First-principles data

- amorphous In-Zn oxide (In:Zn = 1:2), O atom (bonded to 2 In and 2 Zn; 3.56 Å from the defect) at an O vacancy (charge 0; the missing O was bonded to 1 In and 3 Zn; nearest metals Zn at 1.5 Å, Zn at 1.7 Å, Zn at 1.8 Å, In at 2.8 Å and In at 2.9 Å): HSE06 on r2SCAN geometries (remark: such values missed their lab check; a learned potential made the glass) quadrupole coupling C_Q of ¹⁷O 3.25 MHz
- non-crystalline In-Zn oxide of metal composition In:Zn = 5:1, O atom (bonded to 3 In and 1 Zn; to 4 In without the defect; 3.36 Å from the defect) at interstitial H (charge -1; as a hydroxyl; nearest metals In at 2.6 Å, In at 2.7 Å, In at 2.7 Å, In at 3.0 Å and In at 3.1 Å): LAK on r2SCAN geometries (remark: such values missed their lab check; a learned potential made the glass; it may ionize in a larger cell; metals trap two of the electrons, and in HSE06 such forms are almost never as stable as charge +1; includes a lasting rearrangement of the glass) quadrupole coupling C_Q of ¹⁷O -1.65 MHz
- interstitial hydrogen in amorphous indium tungsten oxide (In:W = 5:1), mean across sites, E_F at CBM, reservoir ½H2: DD-PBE0 (remark: a learned potential made the glass; not checked against measurements; single trapped electrons weren't searched, and may be lower in hybrids) formation energy (charge +1) -0.24 eV, formation energy (charge -1) -0.21 eV, formation energy (charge -1, counting only the hydride at -1) 0.57 eV
- hydroxylated bixbyite In2O3(111) (3.4 bridging OH nm⁻²), reaction O-ZnCl* + H2O → O-Zn(OH)* + HCl (co-reactant's ligand exchange; following O-H* + ZnCl2 → O-ZnCl* + HCl; the grafted Zn is bonded to one O and one OH of the surface), in-plane supercell area 1.78 nm²: ωB97M-V//r2SCAN+rVV10 (remark: not checked against measurements) adsorption energy before reaction (negative if bound) -1.27 eV, reaction energy (from the separated reactants to the separated products) 1.24 eV, reaction energy (from the separated reactants to the separated products, at the best site found) 1.10 eV
- glassy Ga2O3, O atom (bonded to 3 Ga; 3.00 Å from the defect) at interstitial H (charge +1; as a hydroxyl; nearest metals Ga at 2.4 Å, Ga at 2.5 Å, Ga at 2.7 Å, Ga at 3.0 Å and Ga at 3.5 Å): HSE06 on r2SCAN geometries (remark: such values missed their lab check; a learned potential made the glass; includes a lasting rearrangement of the glass) quadrupole coupling C_Q of ¹⁷O 4.71 MHz
- interstitial O near the interface of SiO2 on GaN(1-100), 0.6 Å into the amorphous SiO2 from interface 1, bonded to 2 Si at charge 0: DFT (r2SCAN) (remark: one site in one model; shallow levels aren't counted; the defect moves or rebonds away from this site) stable charge across the gap of GaN 0.00 e
- hydroxylated hexagonal La2O3(0001), with 10.0 OH per nm², reaction O-TiCl3* + H2O → O-TiCl2(OH)* + HCl (co-reactant's ligand exchange; following O-H* + TiCl4 → O-TiCl3* + HCl; the grafted Ti is bonded to one O and two OH of the surface), 1.20 nm² cell: RPBE//r2SCAN+rVV10 (remark: r2SCAN+rVV10 missed its lab check on barriers; the barrier may be largely the molecule's release from another site) activation barrier (from the adsorbed state) 0.89 eV, transition-state energy (relative to the separated reactants) 0.46 eV, reverse barrier (from an intermediate) 0.67 eV, overall barrier (largest rise from any state to a later one, desorption included) 0.89 eV
- clean Ge(100)-p(2×2) surface with asymmetric dimers, Cl atom (bonded to Al, and to Ge of the surface) of intact adsorbed AlCl3, coverage 0.78 × 10¹⁴ cm⁻²: HSE06 ΔSCF on r2SCAN+rVV10 geometries (remark: not checked against measurements) core-level Cl 2p3/2 binding-energy shift (relative to Cl bonded to Al in gaseous AlCl3) -2.48 eV
- monoclinic HfO2, S replacing O next to Ca replacing Hf (S_O–Ca_Hf), charge 0, on the O site with 3 Hf at 2.04 to 2.14 Å, atom: S with 1 O at 1.70 Å, 3 Hf at 2.51 to 2.69 Å and 1 Ca at 2.67 Å, part of the defect: DFT (r2SCAN) Bader charge of S (ground state) -0.13 e
- reaction Ir(EtCp)(chd)* → Ir(EtCp)* + chd* on Ir(211) precovered with 7.7 CO per nm², 1.82 nm² cell, chd: 1,3-cyclohexadiene: harmonic transition-state theory on r2SCAN+rVV10//rev-vdW-DF2 (remark: the same calculation in rev-vdW-DF2 missed its lab check on clean surfaces' barriers; an adsorbate's ring lies on the surface, and has nearly left its metal; the barrier may be far too high, as the path may not begin at the reactant's lowest pose; the saddle has no imaginary mode on a rigid slab; may be too fast, as any rise to the separated fragments isn't counted) log10 of the forward rate constant in s⁻¹ (200 °C) -3.1, log10 of the forward rate constant in s⁻¹ (300 °C) 0.0, log10 of the forward rate constant in s⁻¹ (400 °C) 2.1
- wurtzite GaN, N self-interstitial next to Mn replacing Ga (N_i–Mn_Ga), charge -1, spin 2, about Cs symmetry, nucleus: Ga with 4 N at 1.92 to 1.96 Å, 3.19 Å from the atom with the most spin, mean of 2 alike: DD-PBE0 on HSE06 geometries (remark: the isotropic part lacks core polarization) isotropic ⁶⁹Ga hyperfine coupling a 12.3 MHz, axial ⁶⁹Ga hyperfine coupling b (A∥ = a + 2b) 0.78 MHz
- BN in F-43m, N-on-B antisite defect (N_B), charge +1, spin 1/2, about C3v symmetry, nucleus: B with 4 N at 1.55 to 1.57 Å, 3.79 Å from the atom with the most spin, mean of 3 alike: hybrid DFT (HSE06) quadrupole coupling eQVzz/h of ¹¹B 0.10 MHz, net spin on the atom (in its Voronoi cell) 0.004 electrons, net s spin on the atom (in its PAW sphere) 0.001 electrons, net p spin on the atom (in its PAW sphere) 0.003 electrons
- interfacial diffusion of Al at the Cu(111)/Mo(110) coincidence interface, 10:8 lattice match, 5.3° rotation, strains of 0.3% and -1.7% in Mo: DFT (r2SCAN) (remark: this method missed its lab check; an idealized interface) segregation energy from its most stable site in bulk Cu (negative if bound) -0.23 eV
- rutile (TiO2), Mg replacing Ti next to Al replacing Ti (Mg_Ti–Al_Ti), charge 0, spin 1/2, about C1 symmetry, nucleus: O with 1 O at 1.33 Å, 1 Al at 2.04 Å and 1 Ti at 2.23 Å, with the most spin: r2SCAN on HSE06 geometries (remark: a lower, rearranged state exists) quadrupole coupling eQVzz/h of ¹⁷O -14.5 MHz, net spin on the atom (in its Voronoi cell) 0.445 electrons
- HfN in Fm-3m, Ge diffusing by the vacancy mechanism, replacing nitrogen, with a nitrogen-site vacancy as its partner: RPBE on r2SCAN geometries (remark: not checked against measurements) solute-vacancy binding energy (positive if they attract) 0.19 eV
- reaction in water of the OH⁻ anion with the silicon nitride model compound Si(OH)3-NHSiH3 to break the Si–N bond, no extra explicit waters, [etchant] = 1 mol/L, by an associative mechanism: r2SCAN-D4/SMD//B3LYP-D4 (remark: this method missed its lab check; the change with temperature is unreliable; with so few waters the barrier may be far off; ωB97M-V's Si-N barriers are far below those from measured etch rates) log10 of the Eyring rate per bond in s⁻¹ (80 °C, 1 mol/L of etchant) 2.4